First-principles data

With r2SCAN, we obtain for a beryllium substitutional on silicon adjacent to the hydrogen interstitial in 4H-carborundum (4H polytype, charge -1, nearly C3v symmetry, atom: the defect's H, with 1 C and 1 Be as neighbours) a bond angle C-H-Be of 176 degrees.